Formula  Space group  System  Functional  Remark  Result
rutile SnO2  P42/mnm  vacancy of Sn next to interstitial H, charge -2, spin 1/2, about C1 symmetry, nucleus: Sn with 6 O at 2.06 to 2.08 Å, 3.58 Å from the atom with the most spin  r²SCAN on HSE06 geometries  the isotropic part lacks core polarization  isotropic ¹¹⁹Sn hyperfine coupling a 31.2 MHz; axial ¹¹⁹Sn hyperfine coupling b (A∥ = a + 2b) -0.98 MHz
gaseous TiCl3(OMe)  -  name: trichloro(methoxo)titanium  CCSD(T)//ωB97X-D3(BJ)  not checked against measurements; a large triples correction  adiabatic electron affinity 2.07 eV; anion vertical detachment energy 2.65 eV